Calculated properties

Task: estimate the r²SCAN result for Pd at the Al position in AlCV2 [P63/mmc, hexagonal].
Answer: μ(Pd) 0 μ_B, defect relaxation volume 2.4 Å³, shortest Pd-V interatomic distance 2.76 Å and shortest Pd-Al interatomic distance 2.79 Å